Relaxed structures from a DFT study of interstitial B at the C core of the basal 90° Shockley partial in SiC (P63mc)

They can include metastable forms and reference structures, such as a clean host or a free molecule. Learned potentials proposed many of the starting structures, and made any amorphous part.

The defect in the dipole's cell (BC448Si448, charge +1), relaxed in r2SCAN:
897
Lattice="19.5304 -20.1947 -1.4829 17.7455 20.1947 1.5496 0 0 12.3107" pbc="T T T"
C 6.993 -2.973 -0.083
Si 5.299 -2.262 -0.098
C 19.093 -17.971 -0.03
Si 20.888 -17.346 -0.027
C 20.978 -15.453 -0.005
C 15.686 -15.423 -0.013
Si 17.459 -14.801 -0.006
Si 22.769 -14.827 0.002
C 17.498 -12.908 0.014
C 22.812 -12.923 0.026
Si 15.736 -12.276 0.014
Si 21.039 -12.287 0.023
Si 26.387 -12.318 0.047
C 10.43 -10.409 0.023
C 15.737 -10.396 0.032
C 21.053 -10.392 0.041
Si 13.965 -9.779 0.031
Si 19.274 -9.761 0.04
C 8.65 -7.941 0.007
C 13.946 -7.9 0.048
Si 10.423 -7.351 0.037
C 31.808 -5.32 0.028
Si 6.925 -4.855 -0.035
Si 28.178 -4.577 0.036
C 33.727 -2.813 -0.005
C 28.169 -2.603 0.001
Si 31.96 -2.151 -0.022
C 26.399 -10.402 0.053
Si 24.619 -9.75 0.05
C 19.254 -7.865 0.058
C 24.617 -7.834 0.065
C 29.971 -7.829 0.052
Si 15.703 -7.262 0.056
Si 21.026 -7.232 0.065
Si 26.399 -7.18 0.066
C 10.42 -5.493 0.059
C 15.655 -5.377 0.079
C 20.974 -5.34 0.085
C 26.384 -5.259 0.08
Si 12.168 -4.84 0.073
Si 17.405 -4.73 0.085
Si 22.743 -4.694 0.094
C 12.144 -2.961 0.11
C 17.296 -2.837 0.108
C 22.629 -2.8 0.123
Si 10.401 -2.468 0.105
Si 15.508 -2.224 0.113
Si 20.805 -2.188 0.116
Si 26.228 -2.076 0.132
C 15.293 -0.337 0.138
C 20.589 -0.304 0.134
Si 18.787 0.323 0.122
C 10.36 -0.571 0.229
Si 13.488 0.28 0.164
Si 24.054 0.371 0.194
C 25.846 -0.219 0.3
B 9.085 -0.46 0.782
C 7.814 -0.546 1.339
C 29.616 -0.195 1.302
C 2.89 -0.321 1.425
Si 4.694 0.293 1.4
Si 31.404 0.387 1.425
C 4.918 2.179 1.444
Si 18.236 -17.332 1.511
C 23.649 -15.472 1.539
C 18.324 -15.441 1.53
Si 14.83 -14.775 1.529
Si 20.104 -14.812 1.537
C 14.856 -12.892 1.55
Si 7.767 -7.343 1.54
C 7.776 -5.476 1.525
C 4.419 -2.873 1.462
C 30.994 -2.761 1.53
Si 7.803 -2.45 1.485
Si 2.688 -2.217 1.461
Si 34.658 -2.187 1.528
Si 29.206 -2.051 1.5
C 34.866 -0.293 1.491
Si 36.665 0.332 1.505
C 31.582 2.276 1.499
Si 6.752 2.772 1.455
Si 33.354 2.883 1.514
Si 28.166 3.024 1.525
C 6.813 4.673 1.498
C 28.179 4.873 1.54
Si 29.948 5.454 1.539
C 12.205 9.773 1.55
Si 10.428 10.435 1.543
C 15.796 12.308 1.531
C 21.097 12.286 1.537
Si 17.579 12.93 1.529
Si 22.867 12.888 1.538
Si 12.238 12.972 1.529
C 17.636 14.823 1.509
C 22.901 14.768 1.516
Si 19.424 15.45 1.505
Si 14.092 15.483 1.505
C 19.54 17.348 1.476
Si 17.794 17.994 1.475
C 20.149 -12.914 1.558
C 25.486 -12.948 1.579
Si 13.091 -12.269 1.55
Si 18.381 -12.283 1.557
Si 23.709 -12.295 1.57
C 13.089 -10.402 1.566
C 18.389 -10.394 1.575
C 23.725 -10.391 1.585
Si 11.314 -9.803 1.564
Si 16.615 -9.766 1.575
Si 21.942 -9.755 1.584
Si 27.29 -9.75 1.595
C 11.304 -7.938 1.575
C 16.592 -7.876 1.593
C 21.93 -7.852 1.601
C 27.295 -7.823 1.602
Si 13.061 -7.302 1.59
Si 18.357 -7.244 1.6
Si 23.709 -7.211 1.607
Si 29.078 -7.173 1.59
C 13.031 -5.428 1.616
C 18.303 -5.356 1.621
C 23.669 -5.312 1.626
C 29.091 -5.239 1.577
Si 9.539 -4.895 1.591
Si 14.768 -4.758 1.623
Si 20.062 -4.715 1.628
Si 30.92 -4.662 1.564
Si 25.448 -4.647 1.63
C 9.54 -3.027 1.63
Si 18.143 -2.203 1.65
C 10.523 2.075 1.639
C 15.95 2.201 1.641
C 21.255 2.231 1.642
C 26.431 2.393 1.637
Si 12.328 2.778 1.635
Si 17.714 2.839 1.634
Si 22.993 2.879 1.643
C 12.242 4.67 1.598
C 17.621 4.727 1.607
C 22.925 4.764 1.609
Si 8.623 5.277 1.558
Si 14.029 5.333 1.598
Si 19.386 5.367 1.605
Si 24.667 5.435 1.595
C 8.635 7.208 1.552
C 13.993 7.238 1.576
C 19.342 7.259 1.582
C 24.645 7.306 1.577
C 29.954 7.324 1.558
Si 12.204 7.861 1.567
Si 17.561 7.88 1.577
Si 22.871 7.897 1.579
Si 28.181 7.925 1.562
C 17.55 9.771 1.557
C 22.857 9.771 1.564
Si 15.775 10.407 1.551
Si 21.088 10.398 1.557
Si 26.399 10.386 1.566
C 14.677 -2.863 1.653
C 19.946 -2.822 1.652
C 25.356 -2.747 1.667
Si 12.903 -2.274 1.671
Si 23.494 -2.157 1.667
C 17.939 -0.317 1.663
C 23.227 -0.278 1.719
Si 16.134 0.309 1.674
Si 21.43 0.339 1.678
C 12.659 -0.383 1.756
Si 10.849 0.22 1.902
Si 26.626 0.547 1.881
Si 28.83 0.55 2.805
Si 7.265 0.241 2.907
C 19.092 -17.971 3.049
C 6.971 -2.995 3.031
Si 5.284 -2.259 3.011
C 5.481 -0.356 2.964
C 32.229 -0.263 2.978
Si 2.039 0.321 2.977
Si 34.024 0.349 3.025
C 7.639 2.106 2.994
C 2.225 2.211 2.993
C 29.007 2.397 3.042
Si 4.035 2.829 2.994
Si 30.764 2.946 3.045
Si 5.921 5.335 3.04
C 14.969 14.839 3.047
C 20.28 14.808 3.05
Si 22.058 15.42 3.049
Si 16.769 15.463 3.044
C 16.884 17.361 3.019
Si 20.887 -17.344 3.053
C 20.977 -15.451 3.073
C 15.686 -15.423 3.064
Si 17.458 -14.801 3.072
Si 22.768 -14.825 3.082
C 17.498 -12.907 3.092
C 22.812 -12.922 3.104
Si 15.736 -12.275 3.092
Si 21.039 -12.286 3.101
Si 26.387 -12.316 3.125
C 10.429 -10.409 3.1
C 15.737 -10.396 3.109
C 21.052 -10.392 3.118
C 26.399 -10.4 3.13
Si 13.965 -9.779 3.109
Si 19.273 -9.761 3.118
Si 24.619 -9.749 3.128
C 8.648 -7.942 3.083
C 13.946 -7.9 3.127
C 19.254 -7.864 3.136
C 24.617 -7.833 3.142
C 29.971 -7.829 3.129
Si 10.419 -7.347 3.109
Si 15.703 -7.261 3.135
Si 21.026 -7.232 3.143
Si 26.399 -7.179 3.144
C 10.408 -5.488 3.128
C 31.808 -5.32 3.106
Si 6.917 -4.866 3.061
Si 28.179 -4.577 3.114
C 33.727 -2.813 3.073
C 28.169 -2.603 3.078
Si 31.96 -2.151 3.056
C 34.198 2.239 3.051
Si 9.532 2.675 3.141
C 9.521 4.609 3.114
C 14.941 4.709 3.143
C 20.281 4.739 3.148
C 25.547 4.836 3.135
C 30.811 4.819 3.072
Si 11.319 5.29 3.129
Si 16.717 5.355 3.141
Si 22.035 5.384 3.144
Si 27.302 5.47 3.09
C 11.309 7.212 3.107
C 16.673 7.252 3.118
C 21.998 7.271 3.121
C 27.296 7.332 3.099
Si 9.529 7.861 3.093
Si 14.886 7.872 3.112
Si 20.222 7.885 3.118
Si 25.521 7.917 3.112
C 9.535 9.782 3.082
C 14.881 9.77 3.092
C 20.207 9.769 3.099
C 25.512 9.78 3.106
Si 13.103 10.414 3.086
Si 18.437 10.403 3.092
Si 23.738 10.39 3.099
C 13.123 12.325 3.07
C 18.454 12.299 3.072
C 23.739 12.267 3.082
Si 14.915 12.942 3.067
Si 20.228 12.917 3.071
C 15.653 -5.376 3.159
C 20.974 -5.34 3.163
C 26.385 -5.259 3.158
Si 12.144 -4.818 3.153
Si 17.403 -4.73 3.164
Si 22.744 -4.694 3.171
C 12.083 -2.928 3.191
C 17.293 -2.836 3.187
C 22.629 -2.8 3.201
Si 10.318 -2.401 3.224
Si 15.503 -2.221 3.196
Si 20.805 -2.187 3.194
Si 26.229 -2.075 3.209
C 15.287 -0.335 3.224
C 20.589 -0.303 3.212
Si 18.787 0.324 3.201
C 13.257 2.168 3.189
C 18.615 2.216 3.177
C 23.871 2.262 3.188
Si 15.035 2.821 3.175
Si 20.366 2.853 3.176
Si 25.572 2.974 3.174
Si 13.477 0.28 3.277
Si 24.055 0.371 3.271
C 25.847 -0.219 3.378
C 9.895 -0.568 3.496
C 8.281 -0.554 4.188
C 29.616 -0.195 4.379
Si 7.878 -2.391 4.535
Si 2.683 -2.216 4.548
C 2.873 -0.319 4.523
Si 4.671 0.301 4.504
Si 31.404 0.387 4.503
C 4.91 2.189 4.533
Si 6.749 2.784 4.542
C 17.983 19.89 4.529
Si 18.234 -17.332 4.589
C 23.648 -15.467 4.62
C 18.323 -15.44 4.608
Si 14.83 -14.775 4.607
Si 20.104 -14.81 4.615
C 14.856 -12.892 4.627
C 20.149 -12.913 4.635
Si 13.091 -12.269 4.628
Si 18.381 -12.282 4.635
Si 23.709 -12.294 4.648
C 13.088 -10.402 4.644
Si 11.314 -9.801 4.64
C 11.302 -7.935 4.649
Si 7.765 -7.351 4.619
C 7.777 -5.493 4.605
Si 30.92 -4.662 4.641
C 4.409 -2.882 4.551
C 30.994 -2.761 4.608
Si 34.657 -2.187 4.607
Si 29.206 -2.051 4.578
C 34.865 -0.293 4.57
Si 36.663 0.333 4.587
C 31.582 2.276 4.576
Si 33.354 2.883 4.591
Si 28.166 3.024 4.602
C 6.81 4.681 4.581
C 28.179 4.873 4.618
Si 8.622 5.283 4.638
Si 29.948 5.454 4.616
C 8.635 7.213 4.631
C 29.954 7.324 4.636
Si 12.204 7.861 4.644
Si 28.181 7.925 4.639
C 12.205 9.773 4.627
C 17.55 9.771 4.634
C 22.857 9.771 4.64
Si 10.428 10.435 4.621
Si 15.775 10.406 4.628
Si 21.087 10.396 4.635
Si 26.398 10.385 4.643
C 15.796 12.308 4.609
C 21.095 12.283 4.614
Si 17.579 12.93 4.607
Si 22.864 12.884 4.617
Si 12.238 12.972 4.606
C 17.636 14.823 4.587
C 22.895 14.761 4.597
Si 19.423 15.449 4.585
Si 14.092 15.483 4.583
C 19.538 17.348 4.558
Si 17.793 17.993 4.555
C 25.485 -12.945 4.659
C 18.389 -10.394 4.653
C 23.725 -10.39 4.663
Si 16.615 -9.765 4.652
Si 21.942 -9.755 4.662
Si 27.29 -9.749 4.673
C 16.592 -7.875 4.671
C 21.93 -7.852 4.679
C 27.295 -7.822 4.679
Si 13.057 -7.297 4.665
Si 18.357 -7.244 4.677
Si 23.709 -7.211 4.684
Si 29.078 -7.173 4.667
C 13.022 -5.42 4.688
C 18.303 -5.356 4.699
C 23.669 -5.312 4.704
C 29.091 -5.239 4.654
Si 9.539 -4.914 4.676
Si 14.76 -4.753 4.699
Si 20.062 -4.715 4.706
Si 25.448 -4.646 4.708
C 9.552 -3.08 4.732
C 14.658 -2.859 4.727
C 19.946 -2.822 4.729
C 25.356 -2.747 4.745
Si 12.875 -2.262 4.745
Si 18.142 -2.202 4.727
Si 23.495 -2.157 4.744
C 17.94 -0.316 4.741
C 10.508 2.08 4.718
C 15.95 2.202 4.718
C 21.257 2.231 4.719
C 26.431 2.393 4.715
Si 12.31 2.769 4.715
Si 17.714 2.84 4.711
Si 22.993 2.879 4.721
C 12.238 4.668 4.675
C 17.621 4.727 4.685
C 22.925 4.764 4.687
Si 14.025 5.331 4.676
Si 19.386 5.367 4.682
Si 24.667 5.435 4.673
C 13.992 7.237 4.653
C 19.342 7.259 4.66
C 24.645 7.306 4.654
Si 17.561 7.88 4.655
Si 22.871 7.897 4.656
C 12.582 -0.378 4.82
C 23.229 -0.278 4.796
Si 16.133 0.31 4.752
Si 21.432 0.34 4.754
Si 10.703 0.187 4.953
Si 26.626 0.547 4.959
Si 7.47 0.214 5.854
Si 28.83 0.55 5.883
C 5.596 -0.358 5.978
C 19.09 -17.969 6.127
Si 20.885 -17.341 6.13
C 15.686 -15.423 6.142
Si 17.458 -14.8 6.15
Si 6.928 -4.853 6.129
C 7.001 -2.975 6.083
Si 5.316 -2.255 6.069
Si 31.959 -2.151 6.134
C 32.227 -0.263 6.056
Si 2.034 0.324 6.062
Si 34.022 0.349 6.103
C 7.675 2.107 6.057
C 2.223 2.215 6.074
C 34.197 2.24 6.128
C 29.007 2.397 6.12
Si 4.035 2.835 6.074
Si 30.764 2.945 6.123
C 30.81 4.819 6.15
Si 5.921 5.338 6.121
C 13.123 12.325 6.147
C 18.453 12.298 6.15
Si 14.915 12.942 6.144
Si 20.227 12.916 6.15
C 14.969 14.839 6.125
C 20.278 14.805 6.129
Si 22.054 15.417 6.131
Si 16.769 15.463 6.122
C 16.883 17.361 6.099
C 20.976 -15.449 6.151
Si 22.767 -14.822 6.159
C 17.498 -12.907 6.17
C 22.812 -12.92 6.182
Si 15.735 -12.275 6.169
Si 21.038 -12.285 6.179
Si 26.387 -12.314 6.203
C 10.43 -10.41 6.177
C 15.737 -10.395 6.187
C 21.052 -10.391 6.196
C 26.399 -10.399 6.208
Si 13.964 -9.778 6.186
Si 19.273 -9.76 6.195
Si 24.619 -9.749 6.206
C 8.648 -7.947 6.162
C 13.944 -7.898 6.201
C 19.254 -7.864 6.213
C 24.617 -7.833 6.22
C 29.97 -7.829 6.207
Si 10.421 -7.354 6.19
Si 15.701 -7.26 6.211
Si 21.026 -7.232 6.22
Si 26.399 -7.179 6.222
C 10.412 -5.502 6.211
C 15.651 -5.375 6.233
C 20.975 -5.34 6.24
C 26.385 -5.259 6.236
C 31.808 -5.32 6.183
Si 12.143 -4.819 6.231
Si 17.401 -4.729 6.24
Si 22.744 -4.694 6.249
Si 28.179 -4.577 6.191
C 33.726 -2.813 6.151
C 28.169 -2.603 6.156
Si 9.542 2.694 6.212
C 9.527 4.623 6.193
C 14.941 4.71 6.22
C 20.282 4.74 6.226
C 25.547 4.836 6.213
Si 11.322 5.296 6.205
Si 16.716 5.355 6.218
Si 22.036 5.385 6.221
Si 27.302 5.47 6.168
C 11.31 7.216 6.185
C 16.673 7.252 6.196
C 21.999 7.271 6.199
C 27.296 7.332 6.176
Si 9.53 7.863 6.171
Si 14.887 7.872 6.189
Si 20.222 7.885 6.196
Si 25.522 7.916 6.189
C 9.536 9.784 6.16
C 14.881 9.77 6.17
C 20.207 9.769 6.177
C 25.512 9.779 6.183
Si 13.103 10.414 6.163
Si 18.437 10.403 6.17
Si 23.737 10.387 6.177
C 23.738 12.262 6.16
C 12.086 -2.932 6.274
C 17.288 -2.835 6.262
C 22.63 -2.8 6.278
Si 10.322 -2.409 6.303
Si 15.495 -2.22 6.267
Si 20.807 -2.187 6.27
Si 26.229 -2.075 6.287
C 15.271 -0.333 6.292
C 20.593 -0.303 6.288
Si 13.442 0.279 6.331
Si 18.793 0.324 6.274
Si 24.055 0.371 6.349
C 13.254 2.169 6.262
C 18.617 2.216 6.253
C 23.871 2.262 6.266
Si 15.032 2.82 6.25
Si 20.367 2.854 6.253
Si 25.572 2.974 6.252
C 25.847 -0.219 6.456
C 9.895 -0.576 6.598
C 8.308 -0.559 7.268
C 29.615 -0.195 7.457
Si 4.741 0.295 7.543
C 4.426 -2.875 7.617
Si 7.887 -2.392 7.604
Si 2.698 -2.215 7.617
C 2.914 -0.318 7.582
C 34.862 -0.292 7.649
Si 31.403 0.387 7.581
C 4.928 2.185 7.6
Si 6.769 2.77 7.606
C 19.536 17.346 7.64
Si 17.791 17.994 7.635
C 17.979 19.89 7.613
Si 18.234 -17.331 7.667
C 23.65 -15.469 7.693
C 18.323 -15.44 7.686
Si 14.83 -14.775 7.684
Si 20.103 -14.81 7.693
C 14.856 -12.892 7.705
C 20.149 -12.912 7.714
C 25.486 -12.947 7.735
Si 13.092 -12.27 7.705
Si 18.381 -12.282 7.713
Si 23.709 -12.294 7.726
C 13.089 -10.403 7.721
C 18.389 -10.394 7.73
C 23.725 -10.391 7.74
Si 11.315 -9.804 7.719
Si 16.615 -9.765 7.729
Si 21.943 -9.755 7.739
C 11.304 -7.941 7.728
C 16.592 -7.875 7.746
Si 7.766 -7.349 7.695
Si 13.058 -7.299 7.742
Si 29.078 -7.173 7.745
C 7.778 -5.49 7.679
C 29.091 -5.239 7.732
Si 30.92 -4.662 7.719
C 30.993 -2.761 7.686
Si 34.655 -2.187 7.685
Si 29.205 -2.051 7.656
Si 36.658 0.334 7.664
C 31.581 2.276 7.654
Si 33.354 2.883 7.669
Si 28.166 3.023 7.68
C 6.816 4.675 7.656
C 28.179 4.872 7.696
Si 8.625 5.287 7.715
Si 29.948 5.453 7.694
C 8.635 7.216 7.71
C 13.994 7.239 7.731
C 19.342 7.26 7.737
C 24.645 7.306 7.732
C 29.954 7.323 7.713
Si 12.205 7.863 7.722
Si 17.561 7.881 7.732
Si 22.871 7.897 7.734
Si 28.181 7.925 7.717
C 12.205 9.775 7.705
C 17.55 9.771 7.712
C 22.857 9.77 7.719
Si 10.428 10.436 7.698
Si 15.775 10.406 7.705
Si 21.088 10.397 7.712
Si 26.398 10.383 7.721
C 15.796 12.308 7.686
C 21.097 12.284 7.692
Si 17.579 12.93 7.685
Si 22.868 12.886 7.694
Si 12.238 12.972 7.684
C 17.635 14.822 7.665
C 22.903 14.764 7.674
Si 19.422 15.449 7.664
Si 14.091 15.483 7.66
Si 27.29 -9.749 7.75
C 21.93 -7.852 7.756
C 27.295 -7.822 7.757
Si 18.357 -7.244 7.754
Si 23.709 -7.211 7.762
C 13.025 -5.423 7.765
C 18.303 -5.356 7.774
C 23.669 -5.312 7.782
Si 9.543 -4.918 7.753
Si 14.762 -4.754 7.775
Si 20.063 -4.715 7.782
Si 25.448 -4.646 7.786
C 9.558 -3.086 7.814
C 14.663 -2.86 7.804
C 19.948 -2.822 7.804
C 25.356 -2.747 7.823
Si 12.882 -2.261 7.819
Si 18.145 -2.202 7.8
Si 23.495 -2.157 7.822
C 17.946 -0.316 7.81
Si 16.142 0.311 7.813
Si 21.431 0.339 7.832
C 10.518 2.085 7.791
C 15.953 2.203 7.791
C 21.256 2.231 7.797
C 26.431 2.393 7.793
Si 12.318 2.772 7.788
Si 17.715 2.841 7.786
Si 22.993 2.879 7.798
C 12.242 4.671 7.752
C 17.622 4.728 7.761
C 22.925 4.764 7.764
Si 14.028 5.333 7.753
Si 19.386 5.367 7.759
Si 24.667 5.435 7.75
C 12.598 -0.376 7.896
C 23.228 -0.278 7.874
Si 10.722 0.191 8.02
Si 26.625 0.547 8.037
Si 7.491 0.209 8.924
Si 28.83 0.55 8.961
Si 5.324 -2.254 9.142
C 5.612 -0.359 9.053
C 32.227 -0.263 9.134
Si 2.044 0.323 9.12
C 7.688 2.104 9.134
C 2.228 2.214 9.145
Si 4.04 2.832 9.14
C 19.093 -17.97 9.203
Si 20.888 -17.344 9.205
C 20.978 -15.451 9.228
C 15.685 -15.423 9.22
Si 17.458 -14.8 9.227
Si 22.769 -14.826 9.235
C 17.498 -12.907 9.248
Si 15.736 -12.276 9.247
C 8.649 -7.946 9.239
Si 6.931 -4.852 9.203
C 7.01 -2.974 9.159
C 33.726 -2.813 9.229
C 28.169 -2.603 9.234
Si 31.959 -2.151 9.212
Si 34.021 0.349 9.181
C 34.197 2.24 9.206
C 29.007 2.397 9.198
Si 30.764 2.945 9.201
C 30.81 4.819 9.228
Si 5.924 5.334 9.193
Si 27.302 5.47 9.245
Si 9.531 7.863 9.249
C 9.536 9.784 9.238
C 14.882 9.771 9.248
Si 13.104 10.415 9.241
Si 18.437 10.403 9.248
C 13.123 12.326 9.225
C 18.454 12.299 9.227
C 23.739 12.262 9.237
Si 14.915 12.942 9.222
Si 20.23 12.917 9.227
C 14.968 14.838 9.203
C 20.282 14.807 9.206
Si 22.061 15.421 9.204
Si 16.768 15.463 9.2
C 16.88 17.36 9.177
C 22.812 -12.922 9.259
Si 21.039 -12.286 9.257
Si 26.387 -12.316 9.28
C 10.43 -10.41 9.255
C 15.737 -10.396 9.264
C 21.053 -10.392 9.274
C 26.399 -10.401 9.286
Si 13.965 -9.78 9.263
Si 19.273 -9.761 9.273
Si 24.619 -9.749 9.284
C 13.946 -7.901 9.278
C 19.254 -7.864 9.291
C 24.617 -7.833 9.298
C 29.971 -7.829 9.285
Si 10.423 -7.357 9.267
Si 15.703 -7.261 9.287
Si 21.026 -7.232 9.298
Si 26.399 -7.179 9.3
C 10.417 -5.505 9.289
C 15.655 -5.377 9.308
C 20.974 -5.34 9.318
C 26.384 -5.259 9.314
C 31.807 -5.32 9.261
Si 12.148 -4.823 9.307
Si 17.405 -4.73 9.316
Si 22.744 -4.694 9.326
Si 28.179 -4.577 9.269
C 12.095 -2.934 9.35
C 17.298 -2.838 9.336
Si 15.511 -2.221 9.337
Si 20.806 -2.188 9.347
C 13.269 2.173 9.333
C 18.615 2.216 9.331
C 23.87 2.262 9.344
Si 9.556 2.695 9.283
Si 15.041 2.825 9.325
Si 20.366 2.853 9.331
Si 25.572 2.974 9.329
C 9.532 4.623 9.27
C 14.945 4.713 9.297
C 20.281 4.739 9.303
C 25.547 4.836 9.29
Si 11.326 5.298 9.281
Si 16.719 5.357 9.295
Si 22.036 5.384 9.299
C 11.311 7.218 9.262
C 16.675 7.253 9.274
C 21.998 7.271 9.277
C 27.296 7.332 9.254
Si 14.888 7.874 9.267
Si 20.222 7.885 9.273
Si 25.521 7.916 9.267
C 20.207 9.769 9.254
C 25.512 9.778 9.261
Si 23.738 10.387 9.255
C 22.629 -2.8 9.356
Si 10.332 -2.407 9.371
Si 26.229 -2.075 9.365
C 15.309 -0.334 9.353
C 20.59 -0.304 9.366
Si 13.509 0.283 9.375
Si 18.788 0.323 9.352
Si 24.054 0.371 9.427
C 25.846 -0.22 9.534
C 9.917 -0.569 9.676
C 8.309 -0.557 10.37
C 29.615 -0.195 10.535
C 2.896 -0.319 10.648
Si 4.705 0.298 10.593
Si 18.235 -17.332 10.744
C 4.419 -2.877 10.686
Si 7.893 -2.394 10.682
Si 2.692 -2.216 10.688
Si 29.205 -2.051 10.733
C 34.866 -0.292 10.724
Si 36.665 0.333 10.737
Si 31.403 0.387 10.659
C 4.924 2.184 10.671
C 31.581 2.276 10.732
Si 6.765 2.775 10.671
Si 33.354 2.883 10.747
C 6.817 4.674 10.731
C 17.636 14.823 10.742
C 22.905 14.766 10.75
Si 19.424 15.449 10.738
Si 14.091 15.483 10.738
C 19.539 17.347 10.709
Si 17.794 17.994 10.708
C 17.985 19.891 10.681
C 23.651 -15.474 10.771
C 18.324 -15.441 10.763
Si 14.83 -14.775 10.762
Si 20.104 -14.812 10.77
C 14.856 -12.892 10.783
C 20.149 -12.914 10.791
C 25.486 -12.949 10.812
Si 13.092 -12.27 10.783
Si 18.381 -12.283 10.79
Si 23.709 -12.295 10.803
C 13.089 -10.402 10.799
C 18.389 -10.394 10.808
C 23.725 -10.392 10.818
Si 11.315 -9.803 10.798
Si 16.615 -9.766 10.807
Si 21.943 -9.756 10.817
Si 27.291 -9.75 10.828
C 11.305 -7.939 10.808
C 16.592 -7.875 10.825
C 21.93 -7.852 10.834
C 27.295 -7.823 10.835
Si 7.767 -7.349 10.772
Si 13.062 -7.304 10.818
Si 18.357 -7.245 10.832
Si 23.709 -7.211 10.84
Si 29.078 -7.173 10.823
C 7.781 -5.489 10.756
C 13.033 -5.43 10.838
C 29.09 -5.239 10.81
Si 9.547 -4.922 10.826
Si 30.92 -4.662 10.797
C 30.993 -2.761 10.764
Si 34.657 -2.187 10.761
Si 28.166 3.024 10.758
C 12.25 4.678 10.829
C 17.622 4.727 10.84
C 22.925 4.764 10.842
C 28.179 4.873 10.773
Si 8.626 5.283 10.79
Si 14.033 5.338 10.83
Si 19.386 5.367 10.838
Si 24.667 5.435 10.828
Si 29.948 5.453 10.772
C 8.636 7.212 10.787
C 13.996 7.241 10.809
C 19.342 7.26 10.815
C 24.645 7.306 10.81
C 29.954 7.324 10.791
Si 12.206 7.863 10.8
Si 17.562 7.881 10.81
Si 22.871 7.897 10.812
Si 28.181 7.925 10.795
C 12.206 9.774 10.783
C 17.55 9.771 10.79
C 22.857 9.77 10.797
Si 10.428 10.435 10.777
Si 15.775 10.407 10.784
Si 21.088 10.398 10.79
Si 26.398 10.383 10.799
C 15.796 12.308 10.764
C 21.098 12.285 10.77
Si 17.579 12.93 10.762
Si 22.869 12.887 10.771
Si 12.238 12.972 10.762
C 18.303 -5.357 10.853
C 23.669 -5.312 10.859
Si 14.771 -4.759 10.851
Si 20.063 -4.715 10.861
Si 25.448 -4.646 10.863
C 9.567 -3.086 10.884
C 14.685 -2.866 10.876
C 19.947 -2.822 10.884
C 25.356 -2.747 10.9
Si 12.917 -2.27 10.881
Si 18.144 -2.203 10.88
Si 23.494 -2.157 10.9
C 12.706 -0.377 10.918
C 17.942 -0.317 10.893
Si 16.139 0.309 10.896
Si 21.429 0.339 10.91
C 10.55 2.086 10.858
C 15.951 2.201 10.871
C 21.255 2.23 10.875
C 26.431 2.393 10.87
Si 12.338 2.787 10.862
Si 17.715 2.839 10.866
Si 22.993 2.879 10.876
C 23.227 -0.278 10.952
Si 10.918 0.215 10.975
Si 26.625 0.547 11.115
Si 7.335 0.245 11.975
Si 28.83 0.55 12.039
C 5.528 -0.362 12.112
C 32.228 -0.263 12.211
Si 2.043 0.321 12.199
C 7.667 2.1 12.215
C 2.228 2.211 12.222
Si 4.039 2.827 12.219
Si 34.024 0.349 12.258
C 34.198 2.239 12.284
C 29.007 2.397 12.275
Si 30.764 2.945 12.279
C 9.53 4.607 12.345
C 30.81 4.819 12.306
Si 5.923 5.332 12.271
Si 27.302 5.47 12.323
C 11.31 7.214 12.34
C 27.296 7.332 12.332
Si 9.53 7.861 12.326
Si 14.888 7.874 12.345
Si 25.521 7.917 12.345
C 9.536 9.783 12.316
C 14.882 9.771 12.326
C 20.207 9.769 12.332
C 25.512 9.78 12.339
Si 13.104 10.414 12.319
Si 18.437 10.403 12.326
Si 23.738 10.389 12.333
C 13.123 12.325 12.303
C 18.454 12.299 12.305
C 23.739 12.264 12.315
Si 14.915 12.943 12.3
Si 20.229 12.917 12.304
C 14.969 14.839 12.28
C 20.281 14.807 12.282
Si 22.058 15.42 12.277
Si 16.769 15.463 12.277
C 16.884 17.361 12.252
C 13.262 2.169 12.418
C 18.614 2.215 12.41
C 23.87 2.262 12.422
Si 9.561 2.676 12.353
Si 15.039 2.821 12.407
Si 20.366 2.853 12.409
Si 25.572 2.974 12.407
C 14.943 4.71 12.376
C 20.281 4.739 12.381
C 25.547 4.836 12.368
Si 11.325 5.293 12.359
Si 16.719 5.355 12.374
Si 22.035 5.384 12.377
C 16.674 7.252 12.352
C 21.998 7.271 12.355
Si 20.222 7.885 12.351
C 17.986 19.89 13.759
